DFT results

| crystal | symmetry | system | method | remark | result | observed |
|---|---|---|---|---|---|---|
| MgYAu₂ | Fm3̄m | In-for-Au substitution (InAu), 1 out of 16 | DFT-PBEsol | - | density of states within about 0.4 eV of the Fermi level 0.509 states/eV per atom | - |
| NaB₆C | Amm2 | - | DFT-PBEsol | - | static dielectric constant 8 | - |
| Ti₂TeSe₆ | - | Po-for-Te substitution (PoTe) in a sheet, 1 out of 5 | r²SCAN+D3(BJ) | doubtful: it includes the strain energy of another functional's geometry | substitution energy -0.2 eV | - |
| CdO (cadmium oxide) | Pmmn | neutral vacancy on the O sublattice (VO) (site 1 of 2), 24 atoms per supercell | GW (G0W0@r²SCAN) | doubtful: the k-mesh, or the interpolation on it, may be too coarse | computed widest gap near the Fermi level 0.932 eV; computed gap between filled and empty levels 0.932 eV | undoped CdO (rocksalt, Fm-3m): band gap 0.84 eV (300 K, indirect) |
| AlB2-type hafnium diboride | - | neutral vacancy on the B sublattice (VB), supercell size: 24 atoms, chemical potential limit: Hf-rich | MACE-MPA-0 (machine-learned potential) | - | formation energy 1.1 eV | - |
| HfNi₄Ga₃ | P4/mmm | - | DFT-PBEsol | - | density of states within about 0.4 eV of the Fermi level 0.531 states/eV per atom | - |
| Ag2AsSe3 | Imm2 | (010) surface, 6.0 Å film | SG4 | - | computed band gap 0.0 eV | - |
| Bi₂Sb₄SeTe₈ | C2/m | two-dimensional crystal, 1-layer | r²SCAN+D3(BJ) | - | mean electron effective mass 0.11 m_e | - |
| CrPd₁₂Bi₃ | P4/mmm | neutral Pd-on-Bi antisite defect (PdBi) (site 2 of 2), 32 atoms per supercell | DFT-r2SCAN | - | density of states within about 0.4 eV of the Fermi level 0.757 states/eV per atom; spin polarisation near the Fermi level 26.69 %; net spin moment of the cell 7.108 μB; largest spin moment on one atom 3.594 μB | - |
| monoclinic NiCo₂Se₄ | - | - | DFT-PBEsol | - | formation energy -0.3 eV/atom | - |
| GeSi₇C₇Sn | P3m1 | Ga-for-Si substitution (GaSi) (site 4 of 7), 1 out of 21 | DFT-PBEsol | doubtful: the cell isn't fully relaxed | density of states within about 0.4 eV of the Fermi level 0.126 states/eV per atom | - |
| La₂Al₂Ge | Cmcm | - | r²SCAN+SOC | - | computed band gap 0.0 eV | - |
| Ruddlesden–Popper Sr₃Ti₂O₇ | I4/mmm | P-for-O substitution (PO) (site 1 of 3), 1 out of 28 | DFT-PBEsol | - | net spin moment of the cell 1 μB; largest spin moment on one atom 0.396 μB | - |
| V₃Si₄Ge₂ | C2 | - | PET-MAD-S 1.6 (machine-learned potential) | - | bulk modulus 164 GPa | - |
| Ta₈Pt | Fmmm | - | DFT-PBEsol | - | lowest optical phonon at the zone centre (negative if imaginary) 92.02 cm⁻¹ | - |
| Mg₂Hg₅Te₇ | Cm | neutral vacancy on the Mg sublattice (VMg) (site 2 of 2), pure-element reservoirs, 42-atom supercell | LAK | doubtful: it includes the strain energy of another functional's geometry | formation energy 3.5 eV | - |